Simulation summary

r²SCAN gives a (31-3) slab of Sc-Au-Ga compound Sc3Au2Ga4 (C2/m, monoclinic) (Sc3Au2Ga4 termination above Sc3Au2Ga4) a scalar surface stress ½ Tr f (positive if tensile) of 2.3 N/m.